* Pb2ScO3F (P4/nmm): HSE V/N 15.7 Å^3/atom